| crystal | case | functional | remark | result |
|---|---|---|---|---|
| H on one N site 2.4 Å below the N-terminated ε-TaN(101̄1) surface | - | rev-vdW-DF2 | metastable, as the impurity lies lower away from the site | H height above the topmost atoms of the clean surface -2.35 Å; H displacement from the ideal lattice site 0.14 Å; nearest H–Ta separation 2.08 Å; net charge on hydrogen (Bader partitioning) -0.58 e; max. host atom displacement 0.10 Å |
| one H atom in Nb(110) (substitutional site, top surface layer) | H off-centre in the vacancy, vacancy formation energy included | rev-vdW-DF2 | metastable, as the impurity lies lower away from the site | H height above the topmost atoms of the clean surface -0.01 Å; H displacement from the ideal lattice site 1.50 Å; nearest H–Nb separation 1.98 Å; net charge on hydrogen (Bader partitioning) -0.55 e; max. host atom displacement 0.19 Å |